According to r2SCAN meta-GGA, substitutional Al on the B site in V2HfB6 (P-31m) (substitution level 1/18) has a ΔE_sub of 4.01 eV.